Simulation summary

Task: estimate the LDA+SOC result for indium(I) chloride in Cmcm (-2.4% uniaxial deformation along [010]).
Answer: computed smallest direct gap 1.056 eV

Q: What does HSE06@PBE give for 1T-tin(IV) selenide (sheared by +1.8% between the [1-100] and [0001] axes)?
A: The computed smallest direct gap is 1.810 eV.
As measured, unstrained SnSe2 (CdI2 type, P-3m1) has a smallest direct gap of 1.97 eV (single crystal, 77 K, allowed direct transitions, optical absorption edge).

Q: What does HSE06@PBE give for ordered Hf₀.₂₅Zr₀.₇₅O₂ in C222?
A: The computed smallest direct gap is 5.992 eV.

Q: What does HSE06+D3(BJ) give for TiSiN₂O in Cc (under biaxial strain of +1.2% in the (001) plane)?
A: The computed smallest direct gap is 3.734 eV.

Task: estimate the PBEsol0 result for aluminium tantalate in Cmc2₁ (-3% uniaxial deformation along [001]).
Answer: computed smallest direct gap 5.282 eV

Task: estimate the MS2 result for cubic PbTiO3 in Pm-3m (at 4 GPa).
Answer: computed smallest direct gap 1.859 eV

Task: estimate the DFT-HSE06 result for ordered Ge₁.₅Si₁.₅N₄ in P-6 (under biaxial strain of +2.4% in the (0001) plane).
Answer: computed smallest direct gap 4.153 eV

Task: estimate the HSE06@PBE result for In4P3As in Amm2.
Answer: computed smallest direct gap 0.750 eV

Q: What does PBE+D3 give for Na₄TeO₅ in P-1 (under biaxial strain of +3.6% in the (001) plane)?
A: The computed smallest direct gap is 1.958 eV.

Task: estimate the GW (G0W0 from PBE) result for ordered Sn₀.₅Si₀.₅C in P-4m2 (+1.6% uniaxial deformation along [100]).
Answer: computed smallest direct gap 2.474 eV

Q: What does PBE0@PBE give for Cd2ZnCl6 in C2/m?
A: The computed smallest direct gap is 5.867 eV.

Task: estimate the vdW-DF2 result for beta-lithium nitride in P6₃/mmc.
Answer: computed smallest direct gap 2.518 eV

Task: estimate the DFT (LDA) result for ordered Ga₀.₇₅Al₀.₂₅As₀.₇₅Sb₀.₂₅ in Cm (under uniaxial strain of +1.6% in the [001] direction, other dimensions fixed) (remark: doubtful: the gap is so narrow that the bands may be crossed or inverted).
Answer: computed smallest direct gap 0.072 eV

Task: estimate the HSE06@PBE result for Zn2As3I in C2/c (+1.5% uniaxial strain along [010]).
Answer: computed smallest direct gap 1.871 eV

Task: estimate the GLLB-SC result for an ultrathin sheet of tin(II) telluride (uniaxially strained in-plane by -0.75%, normal to a shortest lattice vector) (remark: doubtful: the k-points may have missed a band edge, or a crossing of bands).
Answer: computed smallest direct gap 1.088 eV

Task: estimate the HSE06@PBE result for SnPb₂O₃ in P2₁/m (-3.6% uniaxial deformation along [100]).
Answer: computed smallest direct gap 2.670 eV

Task: estimate the optB88-vdW result for PbBa₃S₄ in Pm-3m.
Answer: computed smallest direct gap 1.817 eV

Task: estimate the DFT-PBE result for ordered Hf₀.₅Zr₀.₅O₂ in P-4m2 (at 16 GPa).
Answer: computed smallest direct gap 4.518 eV

Task: estimate the DFT-PBE result for ordered SrHf₀.₅Zr₀.₅O₃ in P4/mcc (under biaxial strain of +0.75% in the (001) plane).
Answer: computed smallest direct gap 3.905 eV

Task: estimate the PBE0@PBE result for Zn₂CdSe₃ in P6₃mc (in the CdZn₂S₃ lattice).
Answer: computed smallest direct gap 2.989 eV

Q: What does HSEsol give for a sheet of Cu2WS2Se2 (-0.8% biaxial strain in its plane)?
A: The computed smallest direct gap is 2.583 eV.

Q: What does HSE06@PBE give for delafossite AgTaN2 in R-3m?
A: The computed smallest direct gap is 2.305 eV.

Q: What does PBE0@PBE give for AgLi₅O₂S in P4/mmm (under uniaxial strain of +1.5% in the [100] direction, other dimensions fixed)?
A: The computed smallest direct gap is 4.282 eV.

Task: estimate the PBE+D3 result for Ag₂HBr in P4/nmm.
Answer: computed smallest direct gap 1.264 eV